Simulation summary

- amorphous In-Ga-Zn oxide (In:Ga:Zn = 2:1:2), Ga atom (neighbours O at 1.84, 1.87 and 1.87 Å; H at 1.57 Å; nearest metal In at 3.01 Å; 1.57 Å from the defect) at an O vacancy holding one H (charge +1; as H on metal; the missing O was bonded to 2 Ga and 1 Zn; nearest metals Ga at 1.8 Å, Zn at 2.1 Å, Ga at 2.3 Å, Zn at 2.9 Å and In at 3.2 Å): LAK ΔSCF on r2SCAN geometries (remark: not checked against measurements; a learned potential made the glass; without the cell's charged background, about 0.2 eV higher per unit of positive charge) core-level Ga 2p binding-energy shift (relative to its element's mean in the defect-free film) 0.11 eV
- interstitial O$_{2}$ in a-InGaZnO with In:Ga:Zn = 3:2:1, in the configuration beside a void that for defect charge 0 is triplet-state O$_{2}$, one oxygen atom having a 2.63 Å bond to indium and the other no bond to a metal: DD-PBE0 (remark: a learned potential made the glass; not checked against measurements, and a related check on crystals missed; one site in one model) transition level below conduction band (0/-2) 0.95 eV, transition level below conduction band (0/-1) 1.39 eV, transition level below conduction band (-1/-2) 0.51 eV
- TiSi$_{2}$ (Fddd, orthorhombic), Al substituting for Ti at the (001) stacking fault, R = 1/4[110], b < a < c setting: r2SCAN meta-GGA Bader charge of Al (on the site nearest the fault plane) 1.81 e, distance from Al to its nearest atom (on the site nearest the fault plane) 2.608 Å, Bader charge of Al (far from the fault) 1.90 e, distance from Al to its nearest atom (far from the fault) 2.592 Å, relaxation volume (far from the fault) 1.0 Å³
- amorphous phase of In-Ga-Zn-O with 5:1:3 cation stoichiometry, O atom (bonded to 1 In, 1 Ga and 1 Zn; 3.23 Å from the defect) at interstitial H (charge -1; as H on metal; nearest metals In at 1.8 Å, In at 2.3 Å, In at 2.4 Å, Zn at 2.7 Å and In at 3.4 Å): LAK on r2SCAN geometries (remark: such values missed their lab check; a learned potential made the glass; usually not the lowest form at this charge; includes a lasting rearrangement of the glass) quadrupole coupling C_Q of ¹⁷O 4.20 MHz
- In_2 on 2D hexagonal BN (monolayer), most stable cluster geometry obtained, surface reaction not included: r2SCAN+rVV10 (remark: this method missed its lab check) binding energy per atom against isolated adatoms (positive if bound) 0.67 eV, energy to detach one atom as an isolated adatom 1.35 eV, binding energy per atom against free atoms (positive if bound) 0.99 eV
- bare Ge(100), with buckled dimers (p(2×2)), C atom (in C2H5Zn; bonded to 3 H and C) of reacted ZnEt2 (split into C2H5Zn (on Ge) and C2H5 (on Ge)), coverage 0.78 per nm²: PBEsol ΔSCF on r2SCAN+rVV10 geometries (remark: its lab check passed, but had no case like this; other products may be lower) core-level C 1s binding energy (from the vacuum level of the adsorbate-free surface, calibrated to one measured line) 289.08 eV
- elementary step *Al(CH$_{3}$CH(CH$_{2}$)CH$_{3}$)2Cl → *Al(CH$_{3}$CH(CH$_{2}$)CH$_{3}$)2 + *Cl over the Al-terminated Al$_{3}$Ta (110) facet: harmonic transition-state theory on RPBE//rev-vdW-DF2 log10 of the backward rate constant in s⁻¹ (300 °C, per site at unit coverages) 11.4, log10 of the reaction probability per collision from the gas (300 °C) -7.2
- amorphous SiO$_{2}$ with a surface OH concentration of 4.1 per nm², reaction O-SiH(NMe2)2* → O-SiH(NMeCH2)* + HNMe2 (hydrogen transfer between ligands; following O-H* + SiH(NMe2)3 → O-SiH(NMe2)2* + HNMe2; the grafted Si is bonded to one O of the surface), periodic surface cell, 1.45 nm²: ωB97M-V//r2SCAN+rVV10 (remark: not checked against measurements; one patch of a glass that a learned potential made) reaction energy (to the separated products, at the best site found) 2.75 eV
- Nb2CP (P63/mmc), r2SCAN structure: r2SCAN+SOC mean Fermi velocity 6.62 ×10⁵ m/s
- amorphous InGaZnO4, O atom (bonded to 1 In, 1 Ga and 2 Zn; 3.62 Å from the defect) at interstitial H (charge -1; as H on metal; nearest metals In at 1.9 Å, In at 1.9 Å, Ga at 2.8 Å, Ga at 2.8 Å and Zn at 3.2 Å): LAK on r2SCAN geometries (remark: such values missed their lab check; a learned potential made the glass; usually not the lowest form at this charge; includes a lasting rearrangement of the glass; the sign means little, as η is near 1) quadrupole coupling C_Q of ¹⁷O -1.69 MHz
- dimerized Si(100)-(2×1), θ(H) = 1 ML, one H on every dimer atom, reaction Si-H* + SiH2I2 → Si-SiH2I* + HI (ligand exchange on a hydrogen-ended surface), periodic surface cell, 1.18 nm²: RPBE//r2SCAN+rVV10 (remark: not checked against measurements) adsorption energy before reaction (negative if bound) 0.32 eV, reaction energy (from the separated reactants to the separated products) 0.79 eV, reaction energy (from the separated reactants to the adsorbed products, before desorption) 0.85 eV, desorption energy of the gaseous product -0.07 eV
- surface reaction AlClI_ads → AlI_ads + Cl_ads on NiAl(110), Al/Ni termination: rev-vdW-DF2 (remark: this method puts whole depositions too far uphill) reaction energy (each species adsorbed separately) 0.44 eV
- the gas-phase oxidative addition IrCl(CO)3 + NH3 → IrH(NH2)Cl(CO)3: PW6B95-D3(BJ)//ωB97X-D3(BJ) (remark: the same calculation in ωB97M-V missed its lab check on activation energies) activation enthalpy at 298 K (from separated reactants, singlet path) 176.4 kJ/mol
- gaseous NiMe, name: methylnickel: binary-encounter-Bethe (BEB) theory on Hartree-Fock orbitals with an ωB97M-V threshold (remark: not checked against measurements; Hartree-Fock's electronic state may differ from DFT's) electron-impact ionization rate coefficient (Maxwellian electrons, kT = 2 eV) 3.9e-16 m³/s, electron-impact ionization rate coefficient (Maxwellian electrons, kT = 3 eV) 2.3e-15 m³/s, electron-impact ionization rate coefficient (Maxwellian electrons, kT = 5 eV) 1.2e-14 m³/s, electron-impact ionization rate coefficient (Maxwellian electrons, kT = 10 eV) 5e-14 m³/s
- AlN (P6$_{3}$mc, hexagonal), wurtzite phase, (0001) biaxial tension, equal in-plane strains, zero stress normal to the plane: RPBE mean in-plane true stress (at 0.8% biaxial strain) 3.38 GPa, mean in-plane true stress (at 2% biaxial strain) 8.02 GPa, mean in-plane true stress (at 4% biaxial strain) 14.7 GPa, mean in-plane true stress (at 6% biaxial strain) 20.0 GPa, mean in-plane true stress (at 8% biaxial strain) 23.3 GPa, mean in-plane true stress (at 8.5% biaxial strain) 23.2 GPa
- bare Mo(110), surface Mo atom (bonded to 10 Mo, and to C and Hf of the adsorbate; level with the adsorbate-free surface's top heavy atom; one of 2 alike) beside intact adsorbed HfCp2Me2, coverage 0.89 per nm²: r2SCAN on r2SCAN+rVV10 geometries (remark: partly dissociated, with a bond stretched by over 18%; at best metastable, as a reacted form is lower) Bader charge of Mo (ground state) 0.02 e, Bader charge of Mo (with the core hole, counting its charge) -0.45 e, range of the initial-state Mo 3d5/2 shifts over the like atoms (highest less lowest) 0.09 eV
- amorphous In$_{2}$O$_{3}$, nearest metal to an H on metal at interstitial H (charge -1): r2SCAN meta-GGA (remark: such values missed their lab check, which had only other elements; a learned potential made the glass; some sites include a lasting rearrangement of the glass; most sites probably have a lower form) size of the quadrupole coupling C_Q of ¹¹⁵In (mean over 16 sites where that is In) 210 MHz, size of the quadrupole coupling C_Q of ¹¹⁵In (lowest of 16 sites where that is In) 78 MHz, size of the quadrupole coupling C_Q of ¹¹⁵In (highest of 16 sites where that is In) 341 MHz, scatter (1σ) of the size of the quadrupole coupling C_Q of ¹¹⁵In (over 16 sites where that is In) 75 MHz, size of the quadrupole coupling C_Q of ¹¹⁵In (mean over the 4 sites where it's bonded to 4 O and 1 H) 182 MHz, size of the quadrupole coupling C_Q of ¹¹⁵In (mean over the 11 sites where it's bonded to 5 O and 1 H) 219 MHz
- uncovered W(100) substrate, one impact of a neutral 8 eV He atom, perpendicular impact on a slab at 0 K, lateral offsets of 0.93 Å from an uppermost W and 1.44 Å from W lying 1.5 Å below the top, depth positive below the highest host atom: r2SCAN molecular dynamics (remark: one trajectory, not a mean) depth of the projectile (at 0.7 fs) -3.37 Å, depth of the projectile (at 4 fs) -2.72 Å, depth of the projectile (at 7.3 fs) -2.07 Å, depth of the projectile (at 10.7 fs) -1.42 Å, depth of the projectile (at 14.7 fs) -0.84 Å, depth of the projectile (at 15.4 fs) -0.78 Å
- (Al,Si):ZrO$_{2}$, tetragonal P42/nmc, 6.25% Al plus 3.12% Si cation-site substitution with compensating vacancies on 1.56% of O sites, fully relaxed, single Zr$_{29}$Al$_{2}$SiO$_{63}$ SQS: r2SCAN+rVV10 (remark: the tetragonal cell is distorted, and is tetragonal only on average; the cell is held, and may deform if free) effective polar phonon frequency 250 cm-1
- hydroxylated alpha-Al$_{2}$O$_{3}$ (0001) carrying 15.3 × 10¹⁴ bridging OH/cm², band of the O-H stretch of OH bonded to two Al (the higher in wavenumber of 2 such; 2 modes per cell) at the reacting site before the step O-H* + MoOCl4 → O-MoOCl3* + HCl, supercell cross-section 1.4 nm²: rev-vdW-DF2 (remark: not checked against measurements) infrared intensity (per cell, field normal to the surface) 21 km/mol
- aqueous conversion of [Mn(HO2)(OH)(H2O)4] (octahedral, sextet, ligand bound by 1 O, protonated at O) to [Mn(H2O2)(OH)2(H2O)3] (octahedral, sextet, ligand bound by 1 OH, protonated at O and coordinated O), balanced by liquid water; ligand, in any protonation state: peroxide: ωB97M-V/SMD//B3LYP-D4 with 12 explicit outer waters and a learned potential's vibrations (remark: not checked against measurements; unsure by about 10 kJ/mol) standard Gibbs energy change at 25 °C 23.0 kJ/mol
- pre-reactive complex for the protonolysis reaction ZrCl$_{4}$ + H$_{2}$O$_{2}$ → Zr(OOH)Cl$_{3}$ + HCl in the gas phase, singlet state: PBE0-D3(BJ)//ωB97X-D3(BJ) (remark: not checked against measurements) enthalpy at 298 K relative to the separated reactants -55.4 kJ/mol
- 4H-SiC(000-1), with one F on each top C atom, etch step F2(g) → F (near the surface, with no covalent bond to it) + F (on its neighbour Si), with the surface's C-Si parted (the first reaction of F2 near the C-Si back bond of (*Si)3CF), 0.98 nm^2 surface supercell: RPBE//r2SCAN+rVV10 (remark: r2SCAN+rVV10 missed its lab check on barriers; another bond may react more easily; on the hexagonally stacked one of this polytype's two terraces) activation barrier (from the adsorbed state) 1.61 eV, transition-state energy (relative to the separated reactants) 1.68 eV, reverse barrier 1.35 eV, overall barrier (largest rise from any state to a later one) 1.68 eV
- the gas-phase dissociative ionization e⁻ + GaMe2(AsH3) → GaMe(AsH3)⁺ + CH3 + 2 e⁻: PBE0-D3(BJ)//ωB97X-D3(BJ) (remark: not checked against measurements) thermochemical threshold energy at 0 K 8.49 eV